{"compound": "an O dangling bond (backed by two Hf) with added H near the interface of amorphous HfO2 on monolayer MoS2", "system": "1.2 Å into the amorphous HfO2 from interface 2", "method": "r2SCAN+rVV10", "remark": "one site in one model; shallow levels aren't counted; a lower structure may be missing", "stable charge across the gap of monolayer MoS2 [e]": 0.00}
{"compound": "near-interface V_O, amorphous SiO₂ on 1L MoS₂", "system": "3.2 Å into the amorphous SiO2 from interface 2, at a site bonded to 2 Si", "method": "TASK", "remark": "one site in one model; shallow levels aren't counted", "stable charge across the gap of monolayer MoS2 [e]": 0.00}